{"compound": "diffusion of sulfur atoms along the Σ9 coincidence-site-lattice symmetric tilt boundary (114)[1-10] in fcc iridium", "method": "PBEsol", "remark": "the same calculation in r2SCAN missed its lab check", "E_seg relative to the most stable bulk Ir site (negative = bound) [eV]": -1.70}
{"compound": "Cu(111) with no preadsorbed species", "system": "band of the symmetric Cu-O stretch of O bonded to three Cu (one mode per cell) at the reacting site after the step MoO2Cl2 → MoOCl2* + O*, cell area 0.9 nm²", "method": "r²SCAN+rVV10", "remark": "not checked against measurements; the product may have lower forms", "IR intensity per cell with the field normal to the surface [km/mol]": 2.5}
{"compound": "vapor-phase conversion of MoF5 to Mo(CH3N(CH3)NH)F4 by protonolysis with (CH3)2NNH2 (byproduct HF)", "method": "ωB97X-D3(BJ)", "r(Mo–F) of the reacting bond in the first reactant [Å]": 1.81, "first-reactant Mayer bond order for the Mo–F bond that undergoes reaction": 0.96, "Hirshfeld charge q_Mo in reactant 1 [e]": 1.08, "H–N bond length (reacting bond, second reactant) [Å]": 1.01, "Mayer bond order in reactant 2 of the H–N bond involved in the reaction": 0.99}
{"compound": "amorphous SiO2 with 4.1 F per nm²", "system": "etch step (*O)SiF3 + ClF3(g) → *OClF2 + SiF4(g) (ClF3 breaking the last Si-O back bond; once the site has reacted with 2 HF), at the Si that starts bonded to F at 1.56, F at 1.57, F at 1.57 and O at 1.60 Å, whose 1.60 Å bond breaks, 1.45 nm² cell", "method": "RPBE//r²SCAN+rVV10", "remark": "r2SCAN+rVV10 missed its lab check on barriers; a lower path may exist; one patch of a glass that a learned potential made; one site of one small amorphous model; the surface is metastable, as it has a lower form", "ΔE‡ relative to the adsorbed reactants [eV]": 2.25, "E(TS) − E(separated reactants) [eV]": 2.15, "backward barrier from the surface-bound products [eV]": 1.70}
{"compound": "ligand-exchange pathway from Ta(CH3)Cl4 + Al(CH3)3 to Ta(CH3)2Cl3 + Al(CH3)2Cl in the gas phase", "method": "ωB97M-V//ωB97X-D3(BJ)", "remark": "not checked against measurements", "enthalpy of reaction at 298 K [kJ/mol]": -36.3, "Gibbs free energy change for the reaction at 100 °C and 1 bar [kJ/mol]": -38.0, "Gibbs free energy change for the reaction at 200 °C and 1 bar [kJ/mol]": -38.9, "Gibbs free energy change for the reaction at 300 °C and 1 bar [kJ/mol]": -39.8, "Gibbs free energy change for the reaction at 400 °C and 1 bar [kJ/mol]": -40.8}
{"compound": "Si(110) with a monolayer of F (one on each outermost Si atom)", "system": "etch step (*Si)(*SiF)SiF2 + F2(g) → (*Si)SiF3 + *SiF2 (F2 breaking the Si-Si chain bond; once the site has reacted with 1 F2), 1.25 nm² surface cell", "method": "transition-state theory on rev-vdW-DF2//r²SCAN+rVV10", "remark": "r2SCAN+rVV10 missed its lab check on barriers; a lower path may exist; for an etchant aimed at that atom, though a free one may go elsewhere", "log₁₀[r(1 Torr, 25 °C)/s⁻¹] for reaction from the gas phase (r per free site)": 4.7, "log₁₀[r(1 Torr, 250 °C)/s⁻¹] for reaction from the gas phase (r per free site)": 4.2, "log₁₀[r(1 Torr, 600 °C)/s⁻¹] for reaction from the gas phase (r per free site)": 4.0}
{"compound": "diffusion of the pair of substitutional S and a vacancy on Cu sites along the (101)[010] symmetric tilt grain boundary in θ-CuAl2", "method": "RPBE", "remark": "not checked against measurements; the defect's lowest form includes an antisite, and might come apart; a lower structure of the clean boundary exists", "E_segr vs the same defect in bulk CuAl2 (<0 = bound) [eV]": -0.71}
{"compound": "rutile GeO2", "space_group": "P42/mnm", "system": "Al on Ge's site next to Al on Ge's site, charge 0, spin 1, about Cs symmetry", "method": "PBEsol on HSE06 geometries", "remark": "not a gapped ground state in this method", "total net spin on aluminum atoms [electrons]": -0.01, "total net spin on germanium atoms [electrons]": -0.05, "total net spin on oxygen atoms [electrons]": 2.06}
{"compound": "bare monoclinic HfO2(-111)", "system": "one impact of a neutral 25 eV C atom, incident along the normal, on a line that passes 0.80 Å from O 1.2 Å below the top and 1.59 Å from Hf 1.2 Å below the top, slab at 0 K, depths below the host's highest atom, negative above it", "method": "r²SCAN molecular dynamics", "remark": "the total energy wasn't well conserved; one trajectory, not a mean", "instantaneous slab kinetic energy (t = 17.5 fs) [eV]": 2.53, "instantaneous slab kinetic energy (t = 20.3 fs) [eV]": 8.20, "instantaneous slab kinetic energy (t = 38.9 fs) [eV]": 10.85, "instantaneous slab kinetic energy (t = 73 fs) [eV]": 7.24, "instantaneous slab kinetic energy (t = 109 fs) [eV]": 9.80, "instantaneous slab kinetic energy (t = 203.5 fs) [eV]": 11.28}
{"compound": "InAlP2 (P-4m2) with Ge replacing 3.12% of the P atoms, i.e. 6.8×10²⁰ Ge atoms per cm³", "system": "ordered alloy, neutral dopants in a periodic supercell, undoped r2SCAN lattice parameters, without SOC", "method": "r2SCAN", "remark": "not checked against measurements", "magnetic moment per dopant atom [Bohr magnetons]": 0.99, "local magnetic moment of Ge [Bohr magnetons]": 0.18, "magnetic moment on the nearest neighbors of Ge [Bohr magnetons]": 0.11}
{"compound": "indium gallium oxide (amorphous, 2 In per 1 Ga)", "system": "O atom (neighbours Ga at 1.91 Å (which has 4 O), Ga at 1.98 Å (5 O), In at 2.28 Å (6 O), In at 2.32 Å (6 O)), quenched, defect-free, sample ID 7", "method": "HSE06 ΔSCF on r²SCAN geometries", "remark": "not checked against measurements; a learned potential made the glass", "O 1s chemical shift in binding energy, referenced to the average of all O sites in the defect-free film [eV]": 0.77}
{"compound": "(001) facet of SnF4", "system": "reaction Sn(NH2)3* + F* → Sn vacancy + SnF(NH2)3(g) at a top Sn atom (originally bonded to 6 F), 1.65 nm² surface cell", "method": "rev-vdW-DF2//r²SCAN+rVV10", "remark": "not checked against measurements", "energy required for desorption of the etch product [eV]": 4.84}
{"compound": "polar orthorhombic (Pca21) HfO2 with Ba on 6.25% of the cation sites and Nb on 12.5% of the cation sites", "system": "stress-free, one quasi-random Hf26Nb4Ba2O64 cell", "method": "r²SCAN+rVV10", "remark": "not checked against measurements", "average high-frequency dielectric constant ε∞": 4.98}
{"compound": "the aqueous cleavage of the Si-O bond of Si(OH)2-O in the ring Si(OH)2O(SiH2O)4 (a cluster model of SiO2) by HF2⁻ with NH4⁺", "system": "3 further explicit waters, etchant at 1 mol/L, its parts already together, associative path", "method": "LC-ωPBE-D3(BJ)/SMD//B3LYP-D4", "remark": "this method missed its lab check", "Gibbs energy of activation at 25 °C taken as the largest increase from the reactants or any preceding minimum [kJ/mol]": 47.1, "decadic logarithm of the Eyring–Polanyi rate per bond in s⁻¹ at 25 °C with the pre-formed etchant complex at 1 mol dm⁻³": 4.5}
{"compound": "gallium zinc oxide (amorphous, 1 Ga per 5 Zn)", "system": "Zn atom (bonded to 4 O; 3.34 Å from the defect) at an O vacancy holding two H (charge 0; as two H on metals; the missing O was bonded to 1 Ga and 3 Zn; nearest metals Ga at 1.8 Å, Zn at 2.0 Å, Zn at 2.7 Å, Zn at 2.8 Å and Zn at 3.1 Å)", "method": "r2SCAN", "remark": "such values missed their lab check; a learned potential made the glass", "⁶⁷Zn quadrupole coupling constant (C_Q) [MHz]": 14.1, "electric-field-gradient (EFG) asymmetry η": 0.54}
{"compound": "amorphous phase of In-Ga-Zn-O with 4:1:1 cation stoichiometry", "system": "O atom (bonded to 2 In, 1 Ga and 1 Zn; 2.69 Å from the defect) at interstitial H (charge +1; as a hydroxyl; nearest metals In at 2.7 Å, Zn at 2.7 Å, Zn at 2.8 Å, In at 2.8 Å and In at 2.9 Å)", "method": "r2SCAN", "remark": "such values missed their lab check; a learned potential made the glass", "oxygen-17 quadrupolar coupling C_Q [MHz]": -3.05, "electric-field-gradient (EFG) asymmetry η": 0.49}
{"compound": "a single Zr adatom at a B step (with a triangular microfacet) of Hf(0001)", "method": "transition-state theory on PBEsol", "remark": "the same calculation in r2SCAN+rVV10 missed its lab check on barriers; the saddle is unconfirmed", "per-path rate constant for hopping along the foot of the step at 25 °C [s⁻¹]": 1.1e+10, "per-path rate constant for hopping along the foot of the step at 100 °C [s⁻¹]": 3e+10}
{"compound": "wurtzite BeO", "space_group": "P6_3mc", "system": "Ar_i", "method": "HSE06", "remark": "the carriers may be the host's own; a lower state may be missing; the host's gap may be too narrow; the guest may have taken a host atom's site; this method missed its lab check", "transition level ε(+2/0) measured from the VBM [eV]": 3.31, "transition level ε(+2/0) measured down from the CBM [eV]": 6.26}
{"compound": "indium gallium oxide (amorphous, 1 In per 5 Ga)", "system": "O atom (neighbours Ga at 1.88 Å (which has 5 O), Ga at 1.89 Å (5 O), Ga at 1.98 Å (4 O); 2.93 Å from the defect) at an O vacancy (charge 0; the missing O was bonded to 3 Ga; nearest metals Ga at 1.4 Å, Ga at 1.7 Å, Ga at 2.8 Å, Ga at 3.1 Å and Ga at 3.3 Å), 1 eV broadening, energies calibrated against the measured ZnO peak", "method": "LAK with a full core hole on r²SCAN geometries", "remark": "such values missed their lab check; a learned potential made the glass; includes a lasting rearrangement of the glass", "onset energy of the oxygen K-edge NEXAFS spectrum at the 0.25 Mb level [eV]": 531.60, "center of gravity of the O K-edge absorption from 528 to 548 eV [eV]": 539.28, "O K-edge XAS peak position (1st of 4 peaks) [eV]": 534.7, "O K-edge absorption peak energy (2nd of 4 peaks) [eV]": 536.7, "O K-edge XANES peak position (peak 3 of 4) [eV]": 539.4, "O K-edge XAS peak position (4th of 4 peaks) [eV]": 542.2}
{"compound": "wurtzite ZnO", "space_group": "P63mc", "system": "N on O's site next to interstitial Li, charge 0, Cs symmetry, local vibrational mode: the highest of 6, shared by the defect's Li and N", "method": "r2SCAN", "remark": "its lab check passed, but had no case like this", "harmonic wavenumber [1/cm]": 667, "harmonic wavenumber after ¹⁴N → ¹⁵N isotopic substitution at the defect N atom [1/cm]": 654, "harmonic vibrational wavenumber after ⁷Li → ⁶Li substitution of the defect Li atom [1/cm]": 686}
{"compound": "4H-SiC", "system": "Cl_C-F_i complex, 4H polytype, charge +1, spin 1/2, on the hexagonal site of C, about C1 symmetry, nucleus: Si with 4 C at 1.87 to 1.90 Å, 3.15 Å from the atom with the most spin", "method": "DD-PBE0 on HSE06 geometries", "integrated spin magnetization in the atom's Voronoi volume [electrons]": 0.013}
{"compound": "AlN", "system": "Ti_Al-Zn_Al complex, charge 0, atom: Zn with 4 N at 2.00 to 2.07 Å, part of the defect", "method": "r²SCAN ΔSCF", "remark": "such values missed their lab check, which had only other elements", "Zn 2p XPS chemical shift vs. Zn on the Al site (q = -1) [eV]": 0.64, "initial-state contribution to the Zn 2p core-level shift relative to substitutional Zn on the Al site in charge state -1 [eV]": 0.71, "final-state relaxation contribution to the Zn 2p BE shift (reference: Zn on the Al sublattice at charge -1) [eV]": -0.07}
{"compound": "α-Bi2Se3", "system": "Si_i, optimal growth conditions for doping, Si at -0.19 eV on a chemical-potential scale where the pure element is 0", "method": "r²SCAN+rVV10 with HSE06 band edges", "remark": "a lower state may be missing; not checked against measurements", "defect formation energy at the valence band maximum (q = +4) [eV]": -1.29, "defect formation energy at the valence band maximum (q = +2) [eV]": -0.19, "defect formation energy E^f for a mid-gap Fermi level [eV]": 0.32}
{"compound": "nitrogen on the oxygen site near the interface of a-Al2O3 on a-In3GaZn2O8", "system": "mixed Ga/In/Zn coordination (1/1/2), 6.9 Å inside a-In3GaZn2O8 from interface 1", "method": "HSE06", "remark": "one site in one model; the glass itself may hold the carrier; includes a wider rearrangement of the stack; not converged with the cell's size; this method missed its lab check", "trap energy ET − EV for the +3/-1 transition, with respect to the a-Al2O3 valence band [eV]": 1.62, "(+3/-1) charge transition level below the CBM of amorphous Al2O3 [eV]": 3.82}